Within DD-r²SCANH with spin-orbit coupling, ordered Cd0.2Zn0.8O (P3m1) is found to have a theoretical energy band gap of 1.44 eV.